Q: What does HSE06-D3(BJ)//r2SCAN+rVV10 give for the reaction O-H* + HfCl4 → O-HfCl3* + HCl at a full inhibitor layer of aniline (bound by aniline + OH* → C6H6N* + H2O; 4.3 per nm²) on amorphous InGaZnO4 with 6.9 OH per nm² (1.16 nm² cell) (remark: not checked against measurements; one patch of a glass that a learned potential made; the slab has a lower form)?
A: The ΔE_rxn (separated reactants → separated products) is 0.15 eV.

Task: estimate the r2SCAN+rVV10 result for the reaction Si-C + NH3 → Si-NH2 + H-C of one molecule with one Si-C bond in hydrogenated amorphous silicon carbide (SiC:H) with 42% H (modelled as Si40C44H60) (lowest found in a search over such bonds) (remark: this method missed its lab check on reaction energies; the glass is a bond-switching model).
Answer: energy change on reaction, starting from the free gas and the gas-free glass (negative when favoured) -1.15 eV

Task: estimate the RPBE//r2SCAN+rVV10 result for the reaction Si(nPr)Cl3 → SiC3H7* + Cl* + Cl* + Cl* (Si(nPr)Cl3 = trichloro(propyl)silane) on clean (110) surface of tungsten (1.13 nm² cell) (remark: not checked against measurements).
Answer: reaction energy to the adsorbed products relative to the separated reactants (annealed surface) -3.16 eV

Task: estimate the r2SCAN+rVV10 result for the reaction [C3H8N]* + HfCp(NMe2)3 → NMe2* + [C3H8N]Hf(C5H5)(NMe2)2* (HfCp(NMe2)3 = (cyclopentadienyl)tris(dimethylamido)hafnium) at a full inhibitor layer of trimethylamine (bound by NMe3 → C3H8N* + ½ H2; 3.2 per nm²) on clean (0001) surface of ruthenium (1.57 nm² cell) (remark: not checked against measurements).
Answer: reaction energy from the separated reactants to the adsorbed products 0.61 eV

Task: estimate the RPBE//rev-vdW-DF2 result for the reaction AlH(CH3)2* → Al(CH3)2* + H* on Al/Sc-terminated Al3Sc(111) precovered with 16.4 Al per nm² (1.16 nm² cell) (remark: this method puts whole depositions too far uphill; the surface itself rearranges; the layer rearranges into a lower form than its reference; an adsorbed state may be short-lived).
Answer: reaction energy E_rxn, non-interacting separate adsorbates 0.33 eV

Q: What does rev-vdW-DF2//r2SCAN+rVV10 give for the reaction O-H* + HfCl4 → O-HfCl3* + HCl at a full inhibitor layer of butanethiol (bound by BuSH + OH* → C4H9S* + H2O; 3.3 per nm²), less one molecule per cell, on amorphous HfO2 surface bearing 6.7 OH groups per nm² (1.19 nm² cell) (remark: not checked against measurements; one patch of a glass that a learned potential made; the separated products may be too high)?
A: The ΔE_rxn (separated reactants → separated products) is -0.54 eV.

Task: estimate the rev-vdW-DF2 result for the reaction cyclo[CH(SiI3)CHCHCHCH]* → (Cp)* + SiI3* on Si-terminated PtSi(011) (axes b < a < c) (remark: not checked against measurements; a pose with a barely broken bond is lower).
Answer: reaction energy E_rxn, non-interacting separate adsorbates -0.18 eV

Task: estimate the rev-vdW-DF2//r2SCAN+rVV10 result for the reaction [C2H5O]* + MoCl5 → Cl* + [C2H5O]MoCl4 at a full inhibitor layer of ethanol (bound by EtOH + OH* → C2H5O* + H2O; 5.4 per nm²) on amorphous Al2O3 with 7.2 OH per nm² (1.11 nm² cell) (remark: not checked against measurements; in the adsorbed product the ligand only bridges to the surface; one patch of a glass that a learned potential made; the slab has a lower form).
Answer: reaction energy from the separated reactants to the adsorbed products -1.61 eV

Q: What does optB88-vdW//rev-vdW-DF2 give for the reaction chain-C6* → CCCC* + C2* on Ru/Si-terminated CsCl-type RuSi(110) (chain-C6: a chain of bare carbon atoms) (remark: not checked against measurements; the surface itself rearranges)?
A: The reaction energy E_rxn, non-interacting separate adsorbates is 0.73 eV.

Task: estimate the r2SCAN+rVV10//rev-vdW-DF2 result for the reaction Mo(cyclo[CCHCHCHCH])(CO)2(NO)* → Mo(CO)2(NO)* + cyclo[CCHCHCHCH]* on Mo(110) (remark: this method puts whole depositions too far uphill; a ligand is bound by another atom than usual).
Answer: reaction energy E_rxn, non-interacting separate adsorbates 0.07 eV

Task: estimate the optB88-vdW//rev-vdW-DF2 result for the reaction NH* + O* → OH* + N* on Al-terminated θ-CuAl2(001) (remark: not checked against measurements).
Answer: reaction energy E_rxn, non-interacting separate adsorbates 1.32 eV

Task: estimate the r2SCAN+rVV10//rev-vdW-DF2 result for surface decomposition of SiClF2* to SiClF* + F* on the Si termination of CoSi2(111) (remark: not checked against measurements).
Answer: reaction energy E_rxn, non-interacting separate adsorbates 0.39 eV

Q: What does rev-vdW-DF2 give for CHCHCHC* dissociation to CCHCHC* + H* at the (0001) surface of cobalt (remark: not checked against measurements)?
A: The reaction energy E_rxn, non-interacting separate adsorbates is -0.09 eV.

Task: estimate the RPBE//r2SCAN+rVV10 result for the reaction H* + H* → H2(g) (recombinative desorption) at the two atoms of one dimer (Ge-H and Ge-H) on H-covered Ge(001)-2×1, strained by −3.0% in its plane (2.41 nm² cell) (remark: not checked against measurements).
Answer: energy of reaction to the separated products 0.82 eV, surface reaction energy excluding product desorption 0.84 eV and desorption energy of the volatile product -0.02 eV

Task: estimate the RPBE//rev-vdW-DF2 result for NH3* → NH2* + H* on the Si-terminated C54-TiSi2(111) surface (remark: not checked against measurements).
Answer: reaction energy E_rxn, non-interacting separate adsorbates -0.21 eV

Task: estimate the rev-vdW-DF2//r2SCAN+rVV10 result for the reaction EtOH → OEt* + H* (by O-H scission; EtOH = ethanol) on clean (111) surface of platinum (1.07 nm² cell) (remark: not checked against measurements; its electronic state is in doubt).
Answer: reaction energy to the adsorbed products relative to the separated reactants (annealed surface) -0.01 eV

Task: estimate the r2SCAN+rVV10//rev-vdW-DF2 result for the reaction AlH(CH3)2Cl* + Ir(CO)3* → Al(CH3)2Cl* + IrH(CO)3* on Al/Ir-terminated IrAl(110) (remark: this method puts whole depositions too far uphill; a bond is so stretched that an adsorbate may be little more than its pieces).
Answer: reaction energy E_rxn, non-interacting separate adsorbates 0.61 eV

Task: estimate the RPBE//rev-vdW-DF2 result for RhCl(CO)2* + Si* → Rh(CO)2* + SiCl* on Rh(211) (remark: this method puts whole depositions too far uphill).
Answer: reaction energy E_rxn, non-interacting separate adsorbates -0.43 eV

Q: What does RPBE//rev-vdW-DF2 give for the reaction Ru(Me-amd)(CO)* → Ru(CO)* + Me-amd* on Al-terminated RuAl(100) (Me-amd: N,N'-dimethylacetamidinate) (remark: this method puts whole depositions too far uphill)?
A: The reaction energy E_rxn, non-interacting separate adsorbates is -0.52 eV.

Q: What does r2SCAN+rVV10//rev-vdW-DF2 give for the reaction SiH2* → SiH* + H* on Co/Si-terminated CoSi(100) (remark: not checked against measurements; the slab's lower magnetic state isn't used)?
A: The reaction energy E_rxn, non-interacting separate adsorbates is 0.40 eV.

Task: estimate the rev-vdW-DF2//r2SCAN+rVV10 result for the etch step *InCl2 + Cl2(g) → *InCl2-Cl + Cl (on 1 As and 1 In) (Cl2 splitting its Cl-Cl bond; once the site has reacted with 2 Cl2) on clean In0.5Ga0.5As(110) (1.46 nm² cell) (remark: not checked against measurements; a surface atom is also pulled from its site; the alloy is an ordered stand-in; the reacting atom has left the lattice).
Answer: ΔE_rxn (separated reactants → product) -1.82 eV

Task: estimate the HSE06-D3(BJ)//r2SCAN+rVV10 result for the reaction OH* + Si(OH)(OtBu)3 → C12H27O4Si* + H2O (Si(OH)(OtBu)3 = tris(tert-butoxy)(hydroxy)silane) on methylated amorphous SiO2 (a model of SiOCH), with 2.8 Si-CH3 and 1.4 OH per nm² (1.45 nm² cell) (remark: not checked against measurements; one patch of a glass that a learned potential made; the slab may have a lower form).
Answer: reaction energy from the separated reactants to the adsorbed products -0.99 eV, ΔE_rxn (separated reactants → separated products) -0.74 eV, reaction energy including product desorption, relative to the separated reactants, with the surface annealed -0.87 eV and ΔE_des (gaseous product) 0.26 eV

Task: estimate the HSE06-D3(BJ)//r2SCAN+rVV10 result for the reaction H* + H* → H2(g) (recombinative desorption) at neighbouring atoms of two dimers in one row (Ge-H and Ge-H) on otherwise clean Ge(001)-2×1, with one C atom as the first atom's partner in its dimer (2.56 nm² cell) (remark: not checked against measurements; a structure isn't fully relaxed; its electronic state is in doubt).
Answer: surface reaction energy excluding product desorption 1.25 eV

Q: What does optB88-vdW//rev-vdW-DF2 give for the elementary step AlHCl2* → AlHCl* + Cl* at the Al/Ni-terminated (110) surface of NiAl (remark: this method puts whole depositions too far uphill)?
A: The reaction energy E_rxn, non-interacting separate adsorbates is 0.51 eV.

Q: What does HSE06-D3(BJ)//r2SCAN+rVV10 give for the reaction O-[C5H13O2Si]* + Hf(NMe2)4 → O-Hf(NMe2)3* + [C5H13O2Si]NMe2 (Hf(NMe2)4 = tetrakis(dimethylamido)hafnium) at a full inhibitor layer of trimethoxy(propyl)silane (bound by Si(nPr)(OMe)3 + H* → SiC5H13O2* + CH4O; 1.6 per nm²) on amorphous Ta2O5 surface bearing 4.7 OH groups per nm² (1.27 nm² cell) (remark: not checked against measurements; one patch of a glass that a learned potential made; other bonds change too; the separated products may be too high; the slab has a lower form)?
A: The ΔE_rxn (separated reactants → separated products) is 0.05 eV.

Q: What does r2SCAN+rVV10 give for the reaction HfCl3* → HfCl2* + Cl* (further dissociation; following HfCl4 → HfCl3* + Cl*; the grafted Hf is bonded to three O of the surface) on bare anatase TiO2(101) (1.16 nm² cell) (remark: not checked against measurements)?
A: The reaction energy (ΔE_rxn) is 0.07 eV and the ΔE to the best-site product found is -0.13 eV.

Q: What does optB88-vdW//rev-vdW-DF2 give for the ligand dissociation step Ir(acac)(CO)2(ad) → acac(ad) + Ir(CO)2(ad) on the (211) facet of Ir (acac: acetylacetonate) (remark: this method puts whole depositions too far uphill)?
A: The reaction energy E_rxn, non-interacting separate adsorbates is -0.63 eV.

Task: estimate the optB88-vdW//rev-vdW-DF2 result for MoI2* decomposition to MoI* + I* over Mo/N-terminated β-Mo2N(001) (remark: this method puts whole depositions too far uphill; the program warned about an electronic state).
Answer: reaction energy E_rxn, non-interacting separate adsorbates -0.09 eV

Q: What does rev-vdW-DF2 give for the reaction Ti(CH3CH(CH3)O)3* → Ti(CH3CH(CH3)O)2* + CH3CH(CH3)O* on N/Ti-terminated TiN(100) (remark: this method puts whole depositions too far uphill)?
A: The reaction energy E_rxn, non-interacting separate adsorbates is 0.85 eV.

Task: estimate the r2SCAN on r2SCAN+rVV10 geometries result for the reaction Si-N + HBr → Si-Br + H-N of one molecule with one Si-N bond in Si2N2O glass (at one 1.76 Å bond picked as typical, with the attacked Si bonded to 1 O and 3 N, and the leaving N to 3 Si at angles of 134° and 139° to the bond) (remark: the same calculation in r2SCAN+rVV10 missed its lab check on reaction energies; a learned potential made the glass; the molecule splits at another bond first).
Answer: energy change on reaction, starting from the free gas and the gas-free glass (negative when favoured) 2.39 eV

Q: What does HSE06-D3(BJ)//r2SCAN+rVV10 give for the reaction GeH2(g) → GeH2* (addition to dangling bonds; the Ge atom bridges the two sites) at the two atoms of the upper terrace's last dimer (bare Si and bare Si) on clean Si(001)-(2×1) with rebonded SB steps (4.73 nm² cell) (remark: not checked against measurements; the steps were kept buckled, though a level form with spins is lower in some methods)?
A: The E_rxn at the most stable site found (product vs. separated reactants) is -3.08 eV.

Q: What does HSE06-D3(BJ)//r2SCAN+rVV10 give for the reaction O-H* + MoO2Cl2 → O-MoOCl2(OH)* on 4H-SiC(0001) surface with one OH group bonded to each topmost Si (0.98 nm² cell) (remark: not checked against measurements; on the hexagonally stacked one of this polytype's two terraces)?
A: The reaction energy from the separated reactants to the adsorbed products is -0.31 eV.